First-principles data

With r²SCAN+rVV10, we obtain for thortveitite-type calcium pyroarsenate (C2/m) a magnetic moment of 0.00 Bohr magnetons per atom.
With r²SCAN, at 300 K with vibrations, we obtain for KLiZnO2 (C2/m) a V(300 K) from r2SCAN with phonon contributions of 13.00 Å3/atom.
With HSE06, we obtain for Mg2Cd3TeS4 (Cmc21) a computed minimum vertical gap between the valence and conduction bands of 2.53 eV.
Calculations on Ba8 In8 O19 (Cm) (temperature: 300) with HSE06 yield a HSE06 BTE lattice thermal conductivity κ_L in the best-conducting direction at 300 K of 1.88 W/m·K, a mean lattice contribution to the thermal conductivity at 300 K with all elements monoisotopic (Boltzmann equation, HSE06) of 1.70 W/m·K, a Γ_4ph/Γ_total of heat-carrying modes (300 K, BTE, HSE06) of 11.9 %, a MFP below which phonons contribute 50% of κ_lat at 300 K (HSE06, BTE) of 33.4 nm, a lattice thermal conductivity κ_a at 300 K (Boltzmann transport, HSE06 hybrid functional) of 1.79 W/m·K and a κ_lat along the b axis at 300 K from the phonon Boltzmann equation in HSE06 of 1.52 W/m·K.
Calculations on N8 Zr7 (C2/m) with r²SCAN+rVV10 yield a smallest principal plasma frequency ħω_p of 3.71 eV, a plasma frequency anisotropy ω_p,mid/ω_p,max along the principal axes of 0.91, a solar-weighted absorptance of a planar surface of 42 %, a visible light transmittance of a film 10 nm thick of 74 %, a LSPR quality factor −ε′/ε″ (λ = 633 nm) of 1.03 and a R at 633 nm of 60 %.
Calculations on Ag3AsSe4 (Pmn21) with an optimally tuned hybrid (PBE-based, with a spin-orbit correction) yield a computed band gap indirectness (E_dir − E_g) from the optimally tuned hybrid of 0.00 eV.
With r2SCAN, we obtain for Na1 Nb1 O8 P2 (P2₁/c) an incompressibility of 44 GPa.
Calculations on the (331) Al1 Co1 Fe1 Ti1 surface (F4̄3m) (NM calculation) with r2SCAN (remark: may be polar) yield a specific surface energy of 3.27 J/m^2.
With at 0 K, r²SCAN, we obtain for Be1 Se2 Zn1 (I4̄2d) a max. clamped EO coefficient r_ij of 1.23 pm/V, a maximum clamped n³r/ε (ε along the applied field) of 2.12 pm/V and a constant-strain EO figure of merit n³r in the most favorable direction of 18.23 pm/V.
With HSE06, we obtain for barium orthosilicate (Ba₂SiO₄) (Pnma) a computed energy gap of 4.55 eV.
With r2SCAN, we obtain for the (011̄2) N1 Ti3 surface (R3̄c) a work function φ of 3.88 eV.
Calculations on Se2 Sn1 Y3 (P3̄m1) with r2SCAN yield a formation energy from the elements of -1.62 eV/atom.
Calculations on α-hafnium oxide phosphate with r2SCAN yield a Debye average elastic wave velocity (v_m) of 3.35 km s⁻¹, a max. P-wave velocity V_P over all directions of 8.69 km s⁻¹, a minimum sound velocity over all directions of 2.49 km s⁻¹, a polycrystalline specific acoustic impedance ρv_L of 30.2 MRayl and a Cahill minimum thermal conductivity κ_min at 300 K of 1.04 W/m·K.
With r²SCAN+U, we obtain for SrNiO2 (Cmcm) a magnetic moment of 0.00 Bohr magnetons per atom.
With HSE06, we obtain for Mn4Ta2O9 (P-3c1) (remark: without scattering by spins) a lattice thermal conductivity κ_a at 300 K (Boltzmann transport, HSE06 hybrid functional) of 3.58 W/m·K, a κ_lat along the b axis at 300 K from the phonon Boltzmann equation in HSE06 of 3.58 W/m·K, a lattice part of the thermal conductivity parallel to c at 300 K (Boltzmann transport theory, HSE06 hybrid DFT) of 4.23 W/m·K, a mean lattice contribution to the thermal conductivity at 300 K with all elements monoisotopic (Boltzmann equation, HSE06) of 3.80 W/m·K and a HSE06 BTE lattice thermal conductivity κ_L in the best-conducting direction at 300 K of 4.23 W/m·K.
Calculations on potassium trifluoromethoxide (KCOF₃) (P2₁/c) with HSE06+D3 yield a magnetic moment of 0.00 Bohr magnetons per atom.
Calculations on Hg4 Mg1 Te5 (I4̄) (temperature: 300, mass of: Mg, mass: 200.6) with Boltzmann equation in the hybrid HSE06, with Mg's mass set to 200.6 yield a proportion of lattice thermal conductivity due to interband phonon tunnelling at 300 K (Boltzmann transport, HSE06, modified mass for one element) of 7.47 %, a Γ_4ph/Γ_total of heat-carrying modes (300 K, BTE, HSE06, modified mass for one element) of 38.5 %, a MFP above which phonons carry half of the heat at 300 K (HSE06 Boltzmann transport, mass of one element altered) of 68.5 nm, a HSE06 phonon BTE thermal conductivity in the a direction at 300 K with a modified mass for one atomic species of 1.26 W/m·K, a κ_ph,b (300 K, HSE06 BTE, modified mass for one atomic species) of 1.26 W/m·K and a lattice thermal conductivity along the c axis at 300 K (BTE, HSE06) with the atomic mass of one element altered of 1.15 W/m·K.
Measurements on Na3VO4 (phase not stated) find a formation enthalpy of -420 kcal/mol (298 K). With r²SCAN+rVV10, we obtain for Na3VO4 (Pmn21) a formation energy from the elements of -2.36 eV/atom.
With r2SCAN, we obtain for Li2ZnGeO4 (Pc) a ρ_calc of 4.16 g/cc, an energy relative to the most stable decomposition products of -35 meV/atom and a cohesive energy (E_coh) of 4.53 eV/atom.
Calculations on Nb8 Rh1 Sb4 Si2 (I4̄2m) with r2SCAN yield a plasma frequency anisotropy ω_p,mid/ω_p,max along the principal axes of 0.96, a solar-weighted absorptance of a planar surface of 44 %, a visible light transmittance of a film 10 nm thick of 22 %, a LSPR quality factor −ε′/ε″ (λ = 633 nm) of 0.00, a R at 633 nm of 57 % and a reflectance difference between polarizations at 633 nm of 1 points.
Calculations on IrTaO4 (I41md) with DD-r²SCANH with spin-orbit coupling yield a computed energy gap of 2.30 eV.
With Boltzmann equation in the hybrid HSE06+D3, we obtain for Al1 S1 Si1 (R3̄m) a lattice thermal conductivity anisotropy ratio κ_max/κ_min at 300 K (BTE, HSE06) of 8.89, an off-diagonal share of the lattice thermal conductivity at 300 K in an HSE06 BTE calculation of 0.26 %, an average phonon linewidth-to-frequency ratio at 300 K from the Boltzmann transport equation with HSE06 of 0.52 %, a HSE06 Boltzmann-transport lattice thermal conductivity κ_l along the poorest-conducting direction at 300 K of 4.57 W/m·K, an average κ_L at 300 K (HSE06, BTE) of 28.57 W/m·K and an orientation-averaged phonon thermal conductivity at 300 K for a crystallite size of 20 nm, calculated with the HSE06 hybrid functional of 6.86 W/m·K.
With a photodiode's simulation (drift-diffusion, with HSE06's gap and carriers and r²SCAN's spectrum), we obtain for Ag1 Ga1 O4 Zn2 (I4̄2m) (remark: for evenly absorbed light, since the calculation absorbs none) a photodiode 3 dB bandwidth of 0.34 GHz and a saturation photocurrent density of 53.9 A/cm².
With r²SCAN+rVV10, we obtain for Sn5Te6 (C2/m) a formation energy from the elements of -0.25 eV/atom.